Computed values

At the DD-PBE0 on HSE06 geometries level, N at an interstitial site (N_i) in baddeleyite-type HfO2 (charge +2, spin 1/2, about C1 symmetry, nucleus: Hf with 7 O at 2.03 to 2.26 Å and 1 N at 2.93 Å, 2.93 Å from the atom with the most spin) (remark: the isotropic part lacks core polarization) shows an isotropic ¹⁷⁷Hf hyperfine coupling a of 21.4 MHz and an axial ¹⁷⁷Hf hyperfine coupling b (A∥ = a + 2b) of 1.68 MHz.
At the scalar-relativistic ωB97M-V level, the palladium–lanthanum neutral-atom pair in isolation (lowest electronic state found, head-on collision, by centre-of-mass energy) (remark: not checked against measurements) shows a distance of closest approach (at 1000 eV) of 0.722 Å and a distance of closest approach (at 3000 eV) of 0.524 Å.
At the TASK on r²SCAN geometries level, ZnO (P63mc) with Sn on 2.78% of the Zn sites (1.2×10²¹ cm⁻³) (periodic array of neutral dopants, at the undoped r2SCAN lattice, no spin-orbit coupling) (remark: not checked against measurements; the conduction band edge is ill-defined) shows a shift on doping of the lowest level into which the conduction band edge splits of -0.684 eV, a spectral weight of the lowest level into which the conduction band edge splits of 68 %, a shift on doping of the second-lowest level into which the conduction band edge splits of 0.927 eV and a spectral weight of the second-lowest level into which the conduction band edge splits of 31 %.
At the transition-state theory on HSE06-D3(BJ)//r²SCAN+rVV10 with a ωB97M-V cluster correction level, the etch step (*Si)(*SiH)2SiF + H2O(g) → (*SiH)2SiF(OH) + *SiH (H2O breaking the Si-Si back bond) on slab of Si(110) whose top-layer atoms are each capped with one H (1.25 nm² cell) (remark: r2SCAN+rVV10 missed its lab check on barriers; a higher saddle may lie on the way) shows a log10 of the rate of crossing the barrier in s⁻¹ (from the gas at 1 Torr, per free site, 25 °C) of -16.4, a log10 of the rate of crossing the barrier in s⁻¹ (from the gas at 1 Torr, per free site, 250 °C) of -8.3, a log10 of the rate of crossing the barrier in s⁻¹ (from the gas at 1 Torr, per free site, 600 °C) of -3.9, a log10 of the rate constant of crossing the barrier in s⁻¹ (from the adsorbed state, 25 °C) of -10.4 and a log10 of the rate constant of crossing the barrier in s⁻¹ (from the adsorbed state, 250 °C) of -1.4.
At the transition-state theory on optB88-vdW//r²SCAN+rVV10 level, the reaction HfCp(NMe2)3 → C11H22HfN3* + H* (by C-H scission; HfCp(NMe2)3 = (cyclopentadienyl)tris(dimethylamido)hafnium) at a full inhibitor layer of 1-octanethiol (bound by OctSH → C8H17S* + ½ H2; 6.1 per nm²), less one molecule per cell, on clean (111) surface of copper (1.48 nm² cell, gas at 10 Pa) (remark: not checked against measurements; a lower path may exist; a surface atom is drawn up, over an unknown barrier; from a constrained structure, not a true saddle; with estimated vibrations) shows a Arrhenius activation energy of the reaction from the adsorbed state (250 °C) of 5.35 eV, a log10 of the rate constant of the reaction from the adsorbed state in s⁻¹ (250 °C) of -38.8 and a log10 of the reaction probability per collision (250 °C) of -51.2.
According to r²SCAN+rVV10//rev-vdW-DF2, the reaction Ru(CH2CHCHCH)(PhEt)* → Ru(PhEt)* + CH2CHCHCH* on Ru(10-11) (PhEt: ethylbenzene) (remark: the same calculation in rev-vdW-DF2 missed its lab check; the saddle has no imaginary mode on a rigid slab; the barrier may be too low, as DFT didn't follow the whole path) has an activation barrier from the adsorbed reactant of 0.28 eV.
At the PBE0-D3(BJ) level, the gas-phase reaction SiMe3(NHSiMe3) + NH3 → SiMe2(NH2)(NHSiMe3) + CH4 shows a reaction enthalpy at 298 K of -62.1 kJ/mol and a reaction entropy at 298 K and 1 bar of -8 J/(mol K).
According to r²SCAN ΔSCF on r²SCAN+rVV10 geometries, an N atom (bonded to 2 C and Si, and to Zn of the surface) of intact adsorbed SiMe3(NMe2) on bare amorphous InGaZnO4 (coverage 0.86 per nm²) (remark: its lab check passed, but had no case like this; one small patch, and a learned potential made the glass) has a core-level N 1s binding energy (from the vacuum level of the adsorbate-free surface, calibrated to one measured line) of 405.34 eV.
At the HSE level, CaIr3Si7 (R-3c) (r2SCAN structure) shows a ballistic conductance per area (across the (0001) plane) of 0.183 ×10¹⁵ S/m², a ballistic conductance per area (across the (10-10) plane) of 0.260 ×10¹⁵ S/m², a ballistic conductance per area (across the (11-20) plane) of 0.265 ×10¹⁵ S/m² and a ballistic conductance per area (across the (10-11) plane) of 0.252 ×10¹⁵ S/m².
At the HSE06 on r²SCAN geometries level, an O atom (bonded to 3 In and 1 Zn at 1.98 to 2.23 Å) in amorphous In-Ga-Zn oxide (In:Ga:Zn = 3:1:2) (defect-free, quenched sample 1) (remark: such values missed their lab check; a learned potential made the glass) shows a quadrupole coupling C_Q of ¹⁷O of 2.25 MHz.
According to r²SCAN+rVV10, the band of the scissor of NH2 bonded to Si (3 modes per cell) at the reacting site before the step N-H* + Hf(NEtMe)4 → N-Hf(NEtMe)3* + HNEtMe on α-cristobalite SiO2(101) with 4.9 NH2 per nm² (1.6 nm² cell) (remark: such values missed their lab check in r2SCAN+rVV10; one of several forms of this termination) has a harmonic wavenumber of the band's lowest mode of 1562 cm-1 and a harmonic wavenumber of the band's highest mode of 1597 cm-1.
According to r²SCAN+rVV10//rev-vdW-DF2, Co/Si-terminated CoSi2(110) with additional Co adatoms on top (1.21 nm² cell) (remark: not checked against measurements) has a mean formation energy per adsorbate (0.8 per nm², against Co(s)) of -1.08 eV, a mean formation energy per adsorbate (2.5 per nm², against Co(s)) of -1.17 eV and a mean formation energy per adsorbate (4.9 per nm², against Co(s)) of -0.95 eV.
At the r²SCAN level, substitutional La on the Hf site in the TiN(001)/m-HfO2(010)/TiN(001) metal–insulator–metal stack (2.8 Å from the electrode's outer plane at interface 1, at a site bonded to 7 O, 9.4×10¹³ per cm²) (remark: one site in one model; only its sign was checked against measurements) shows a shift of the electron barrier (positive if the effective work function rises) of 0.24 eV.
According to r²SCAN on r²SCAN+rVV10 geometries, a C atom (in C6H18HfN3; bonded to 3 H and N; one of 6 alike) of the adsorbed product of the step O-H* + Hf(NMe2)4 → O-Hf(NMe2)3* + HNMe2 on hydroxylated monoclinic ZrO2(-111) surface (4.5 bridging OH/nm²) (coverage 0.75 per nm²) (remark: the product may have lower forms) has a Bader charge of C (ground state) of 0.37 e, a Bader charge of C (with the core hole, counting its charge) of -0.77 e, an adsorbate's gain of Bader electrons with the core hole (which overstates the charge transfer) of 0.15 and a range of the initial-state C 1s shifts over the like atoms (highest less lowest) of 0.48 eV.
At the RPBE level, the Σ5 (310)[001] symmetric tilt grain boundary in bcc Mo (pulled along its normal at 0 K with the lateral lattice held, 26-site bicrystal 3.2 Å across at its narrowest with boundaries 13 Å apart, 450 eV cutoff) (remark: not checked against measurements; usually a few % past an instability) shows an ideal tensile strength (the highest normal stress) of 30.1 GPa.
According to PBE0-D3(BJ)//ωB97X-D3(BJ), the gas-phase dissociative electron attachment e⁻ + GeMe2(CF3) → GeMe2 + CF3⁻ (remark: not checked against measurements; a structure keeps a stray imaginary mode) has a thermochemical threshold energy at 0 K of 0.60 eV.